DFT results

Formula  System  Method  Remark  Result
gas-phase reaction Ru(C2H5)Cp(CO)2 + SiF(OSiH3)3 → RuCpF(CO)2 + Si(OSiH3)3(CH2CH3)  second reactant: a molecular model of a fluoride; surface modeled: silica  transition-state theory with Eckart tunneling on PW6B95-D3(BJ)//ωB97X-D3(BJ)  not checked against measurements; part of the path wasn't followed, so the barrier may be higher  log10 of the high-pressure-limit rate constant (cm³ molecule⁻¹ s⁻¹) at 100 °C -43.7; log10 of the high-pressure-limit rate constant (cm³ molecule⁻¹ s⁻¹) at 200 °C -38.0; log10 of the high-pressure-limit rate constant (cm³ molecule⁻¹ s⁻¹) at 300 °C -34.3; log10 of the high-pressure-limit rate constant (cm³ molecule⁻¹ s⁻¹) at 400 °C -31.7
gaseous GaMe2(dmae)  name: (2-dimethylaminoethoxo)dimethylgallium  ωB97M-V//ωB97X-D3(BJ)  -  ΔE for cation relaxation from the neutral equilibrium structure -0.38 eV